Computed values

| Formula | Space group | System | Method | Remark | Result | observed |
|---|---|---|---|---|---|---|
| MoW2N6 | C222 | - | r2SCAN | - | ρ_calc 4.888 g/cm³; mean NN distance 1.839 Å; unit-cell edge length a 5.807 Å; b lattice parameter 10.04 Å; lattice parameter c 6.384 Å; average distance from W to its 4 nearest neighbors 1.843 Å | - |
| tetragonal MgZn2WP4 | I-42m | - | PBEsol | - | atomic volume 21.0 A^3/atom | - |
| Sr2MgTeO6 | C2/m | - | MACE-MPA-0+D3(BJ) (machine-learned potential) | - | atomic volume 12.6 A^3/atom | - |
| Y2ScCuAg2O6 | C2 | - | r2SCAN | - | direction-averaged optical dielectric constant 4.870; directionally averaged long-wavelength refractive index 2.207 | - |
| cubic ScSeCl | F-43m | - | PBEsol | - | atomic volume 21.9 A^3/atom | - |
| tetragonal VCuAl | I4mm | on the lattice of TaCuAl | PBEsol | - | phonon-limited basal-plane resistivity at 300 K 43.82 uOhm cm; c-axis resistivity due to electron-phonon scattering at 300 K 126.0 uOhm cm; λ_e-ph 0.494; mean free path l_e of conduction electrons at 300 K 2.951 nm | - |
| tetragonal MnCuPt8 | P4/m | - | AM05 | not the ground state; doubtful: it includes the strain energy of another functional's geometry | formation energy per atom -0.11 eV atom⁻¹ | - |
| tetragonal MgNb2Si2 | P4/mbm | - | r2SCAN | - | near-Fermi-level density of states (DOS, window half-width ≈ 0.2 eV) 0.604 states/eV per atom | - |
| LaCaAuAg | F-43m | - | PBEsol | - | lowest ω_opt(Γ) (< 0 if imaginary) 51.24 1/cm; λ_e-ph 0.471; mean free path l_e of conduction electrons at 300 K 5.319 nm | - |
| tetragonal NbSe4 | P4/mcc | - | SCAN | - | near-Fermi-level density of states (DOS, window half-width ≈ 0.2 eV) 0.247 states/eV per atom | - |
| rhombohedral Y2Sc2InN5 | R3m | - | r2SCAN | - | formation energy per atom -1.61 eV atom⁻¹ | - |
| trigonal ZrSn2S3Se3 | P3m1 | +1% biaxial strain in the (0001) plane, other dimensions held | r2SCAN+D3(BJ) | without LO-TO splitting | highest-frequency Γ mode without LO–TO splitting 324 1/cm | - |
| tetragonal Ag2CuGeTe4 | I-42m | - | PET-OMat-S (machine-learned potential) | - | Hill shear modulus 12.65 GPa; modulus of elasticity (Hill average) 34.66 GPa; elastic stiffness constant C11 51.82 GPa; elastic stiffness constant C12 37.05 GPa; elastic stiffness constant C13 40.66 GPa; elastic stiffness constant C33 61.47 GPa | - |
| hexagonal Rb2Ga2SiGe | P-6m2 | +2% biaxial strain in the (0001) plane | BEEF-vdW | - | atomic volume 32.6 A^3/atom | - |
| Cs2K2Mg4SbP3 | I4mm | - | r2SCAN | - | formation energy per atom -0.75 eV atom⁻¹ | - |
| Ta3Cr | P4/mmm | +1% biaxial strain in the (100) plane | MS1 | - | atomic volume 16.2 A^3/atom | - |
| monoclinic MgZnSn2Se3Te | Cm | - | LDA | - | calculated E_g 0.29 eV | - |
| orthorhombic VSi2 (vanadium disilicide) | Fddd | -1.5% biaxial strain in the (100) plane, other dimensions held | r2SCAN | without LO-TO splitting | highest-frequency Γ mode without LO–TO splitting 509 1/cm | - |
| cubic Gd3ScO | Pm-3m | +1.2% biaxial strain in the (001) plane | HISS | not the ground state | near-Fermi-level density of states (DOS, window half-width ≈ 0.2 eV) 0.383 states/eV per atom; DOS spin polarization near E_F 38.07 %; maximum site-projected spin moment 7.278 μB; E_strained − E_unstrained 2.184 meV atom⁻¹; average in-plane stress (tensile positive) 1.182 GPa | - |
| monoclinic ZnInGaSnN4 | Pm | - | HSE06 | - | atomic volume 13.4 A^3/atom | - |
| orthorhombic NaLi7O4 | Imm2 | - | HSE06 | doubtful: the cell and its end members may not have kept one structure | formation energy referenced to the P42/mnm phases of Li2O and Na2O 31.02 meV atom⁻¹ | - |
| K2MgZn2Se4 | C2/m | - | AM05 | doubtful: it includes the strain energy of another functional's geometry | formation energy per atom -0.98 eV atom⁻¹ | - |
| cadmoselite (cadmium(II) selenide) | - | -2% biaxial strain in the (10-10) plane | r2SCAN | - | E_strained − E_unstrained 4.883 meV atom⁻¹; average in-plane stress (tensile positive) -1.354 GPa | - |
| NH4Cl | P-43m | - | r2SCAN | - | static relative permittivity 6.6 | NH4Cl (solid, Pm-3m): static permittivity = 7 (293 K, at 1 MHz) |
| tetragonal ScCo2Ag | P4/mmm | - | HSE06 | - | near-Fermi-level density of states (DOS, window half-width ≈ 0.2 eV) 0.327 states/eV per atom; DOS spin polarization near E_F -35.74 %; maximum site-projected spin moment 1.622 μB | - |
| cubic Zn4SSe3 | P-43m | at 2 GPa | PET-MAD-S 1.6+D3(BJ) (machine-learned potential) | - | mean κ_lat (T = 300 K) 19.83 W/m-K; Tr(κ_L)/3 at 300 K with zero isotopic mass variance 20.69 W/m-K | - |
| hexagonal RbAgSe | P63/mmc | - | PBEsol | doubtful: the gap is so narrow that the bands may be inverted | harmonic average of the effective mass of holes over crystal directions 0.088 m₀ | - |
| rhombohedral NaInO2 (sodium indate) | R-3m | - | PBEsol+D3 | - | atomic volume 12.3 A^3/atom | - |
| tetragonal ZrTa2Ru | P4mm | - | PET-OMAD-S (machine-learned potential) | - | elastic stiffness constant C44 68.82 GPa; ν_VRH 0.340; polycrystalline longitudinal sound velocity 4.406 km/s; v_t (polycrystal) 2.168 km/s; Debye temperature (elastic) 279.9 K | - |
| rhombohedral KFeO3 | R3 | - | BEEF-vdW | - | calculated minimum direct energy gap 0.906 eV | - |
| tetragonal MgMoNi2C | P4/mmm | - | PBEsol | without LO-TO splitting | highest-frequency Γ mode without LO–TO splitting 612 1/cm | - |
| GaAl3As2BiSb | Cm | - | PBEsol+D3(BJ) | - | atomic volume 25.7 A^3/atom | - |